Simulation summary

formula  system  functional  remark  minimum Nb–O distance for 6-fold coordinated Nb [Å]  d_max(Nb–O) for 6-coordinated Nb [Å]  minimum Nb–I distance for 6-fold coordinated Nb [Å]  d_max(Nb–I) for 6-coordinated Nb [Å]
an NbOI2-type monolayer of NbOI2  at +1% biaxial strain, relaxed from a polar start  r²SCAN+rVV10  not checked against measurements  1.82  2.11  2.78  2.90